Te$_{2}$O$_{2}$SeS in Pm by CAM-B3LYP -> energy at which optical absorption first reaches 10 per micrometre 5.635 eV, reflectance R at λ = 589 nm 18.73 %, optical constant n at 589 nm 2.526, extinction coefficient k at 589 nm 0.000, optical constant n at 193 nm 4.303, extinction coefficient k at 193 nm 1.389
B4BiAsSb2 in Amm2, +1.6% biaxial strain in the (001) plane, other dimensions held by B3PW91 -> energy at which optical absorption first reaches 10 per micrometre 3.416 eV, reflectance R at λ = 589 nm 29.80 %, optical constant n at 589 nm 3.404, extinction coefficient k at 589 nm 0.039, optical constant n at 193 nm 2.591, extinction coefficient k at 193 nm 3.460
double perovskite Sr$_{2}$AlTaO$_{6}$ by DFT-HSE06 -> energy at which optical absorption first reaches 10 per micrometre 5.500 eV, reflectance R at λ = 589 nm 11.63 %, optical constant n at 589 nm 2.035, extinction coefficient k at 589 nm 0.000, optical constant n at 193 nm 2.355, extinction coefficient k at 193 nm 1.664
chalcopyrite MgGeP$_{2}$, under biaxial strain of +3% in the (001) plane by MGGAC -> energy at which optical absorption first reaches 10 per micrometre 3.042 eV, reflectance R at λ = 589 nm 24.77 %, optical constant n at 589 nm 2.982, extinction coefficient k at 589 nm 0.000, optical constant n at 193 nm 1.980, extinction coefficient k at 193 nm 2.411